Computed values

Task: estimate the DFT-r2SCAN result for cubic CuAlCr4S8 (#216).
Answer: average phonon frequency of the Cu atoms 129 1/cm, average phonon frequency of the Al atoms 321 1/cm, average phonon frequency of the Cr atoms 236 1/cm and average phonon frequency of the S atoms 280 1/cm

Q: What does r²SCAN + SOC give for orthorhombic SrPdPt2O6 (#65) (remark: The undoped crystal's own electrons and holes change the coefficient by 10 μV/K or more up to 10¹⁸ per cm³ at 300 K, up to 10²⁰ at 600 K and up to 10²⁰ at 900 K, and the second set's often at heavier doping and lower temperature too. Those values hang on the gap, and on giving electrons and holes the same relaxation time. r2SCAN usually makes a gap too narrow. HSE06 gives these bands a gap of 1.67 eV)?
A: The relaxation-time-normalized electrical conductivity of the undoped crystal parallel to the a axis at 300 K is 0.0025 ×10¹⁸ per Ω m s, the relaxation-time-normalized electrical conductivity of the undoped crystal parallel to the a axis at 600 K is 0.27 ×10¹⁸ per Ω m s, the relaxation-time-normalized electrical conductivity of the undoped crystal parallel to the a axis at 900 K is 1.5 ×10¹⁸ per Ω m s, the intrinsic σ/τ along b at 300 K is 0.0010 ×10¹⁸ per Ω m s, the intrinsic σ/τ along b at 600 K is 0.15 ×10¹⁸ per Ω m s and the intrinsic σ/τ along b at 900 K is 0.95 ×10¹⁸ per Ω m s.

Q: What does DFT-r2SCAN give for Ag2AlF5 (Immm)?
A: The high-frequency relative permittivity is 2.64, the phonon contribution to the static permittivity is 4.19, the index of refraction is 1.62, the n_max − n_min is 0.059, the below-bandgap Fresnel reflectance is 0.057 and the electronic polarizability is 8.70 Å³ per formula unit.

Q: What does r²SCAN+U give for CaMnO3 (Pnma) (at 600 K)?
A: The median free path of the heat carriers is 17 nm, the median heat-carrier speed is 4.3 km/s and the median τph (heat carriers) is 3.3 ps.

Q: What does r²SCAN+rVV10 and r²SCAN give for Tl2ZrSe3 (P21/m)?
A: The effective LO phonon energy ħω_LO is 20 meV.

Q: What does DFT-r2SCAN give for rhombohedral NaHoS2 (#166) (at T = 600 K)?
A: The median free path of the heat carriers is 9.3 nm, the median heat-carrier speed is 2.3 km/s and the median τph (heat carriers) is 4.1 ps.

Task: estimate the HSE06 + SOC result for p-type transport in orthorhombic TeO3 (#62).
Answer: thermopower S with 1e+18 carriers/cm³ at 300 K 725 μV/K, thermopower S with 1e+19 carriers/cm³ at 300 K 527 μV/K, thermopower S with 1e+20 carriers/cm³ at 300 K 331 μV/K and thermopower S with 1e+21 carriers/cm³ at 300 K 150 μV/K

Q: What does r²SCAN+U give for rhombohedral Ni2InSbO6 (#146)?
A: The calculated electronic band gap Eg in the nonpolar reference state is 2.03 eV.